Calculated properties

Within r²SCAN+U, the (010) surface plane of Sr₄Mn₃O₁₀ (Cmce) is found to have a surface energy of 0.9 J/m².
The (201) surface plane of Y₂ZnO₄ (C2/m) was studied in r²SCAN, where its surface energy equals 0.8 J/m².
The (123) surface plane of Cu₂ZnSnS₄ (I4̄) was studied in r²SCAN (remark: may be polar), where its surface energy equals 0.6 J/m².
Within r²SCAN, the (211) surface of HgCd4Te5 (I-4) is found to have a surface energy of 0.3 J/m².
The (111) surface plane of ZnCl₂ (I4̄2d) was studied in r²SCAN+rVV10, where its surface energy equals 0.4 J/m².
Within r²SCAN, the (100) surface plane of Cu₆CdFe₂Sn₃S₁₂ (I4̄) is found to have a surface energy of 1.0 J/m².
Within r²SCAN, the (001) surface plane of PrInO₃ (Pnma) is found to have a surface energy of 1.3 J/m².
Within r²SCAN+rVV10, the (111̄) surface plane of Rb₂WO₄ (C2/m) is found to have a surface energy of 0.3 J/m².
Within r²SCAN, the (100) surface of antiperovskite Sc3InC (Pm-3m) is found to have a surface energy of 1.6 J/m².
The (221) surface plane of La₂GdSi₂ (P4/mbm) was studied in r²SCAN, where its surface energy equals 1.1 J/m².
The (110) surface plane of ordered PdIn₀.₅Al₀.₅ (P4/mmm) was studied in PBEsol, where its surface energy equals 1.2 J/m².
Within r²SCAN, the (001) surface plane of Li₅ReO₅ (C2/m) is found to have a surface energy of 0.7 J/m².
The (101̄7) surface plane of ordered Sb₂Te₁.₅S₁.₅ (R3m) was studied in r²SCAN+D4 (remark: perhaps lowered by a distortion), where its surface energy equals 0.3 J/m².
The (130) surface plane of Y₂CdPb₃ (Cmmm) was studied in r²SCAN, where its surface energy equals 0.8 J/m².
The (010) surface plane of Sc₃Ir (Pnma) was studied in r²SCAN, where its surface energy equals 1.3 J/m².
Within r²SCAN, the (150) surface plane of HfTi₂C (Cmmm) is found to have a surface energy of 2.1 J/m².
The (101̄0) surface plane of Pt₂Si₃ (P6₃/mmc) was studied in r²SCAN, where its surface energy equals 1.1 J/m².
The (211) surface plane of pyrochlore Ca₂Ru₂O₇ was studied in r²SCAN (remark: may be polar), where its surface energy equals 1.5 J/m².
Within r²SCAN, the (110) surface plane of CaNb₂O(P₄O₁₃)(P₂O₇) (C2/m) (remark: perhaps lowered by a distortion) is found to have a surface energy of 0.8 J/m².
Within r²SCAN, the (001) surface of SrMg3GeN4 (Cm) (remark: may be polar) is found to have a surface energy of 1.4 J/m².
Within r²SCAN+rVV10, the (101) surface plane of Ba₃Sn₂ (P4/mbm) is found to have a surface energy of 0.6 J/m².
The (010) surface plane of Ag₃SnTe₃ (P2₁/c) was studied in r²SCAN+rVV10, where its surface energy equals 0.3 J/m².
The (001) surface plane of Sc₂Mg₂Co (I4/mmm) was studied in r²SCAN+rVV10, where its surface energy equals 0.9 J/m².
Within r²SCAN, the (10-14) surface of Sc2SeS (R-3m) is found to have a surface energy of 0.6 J/m².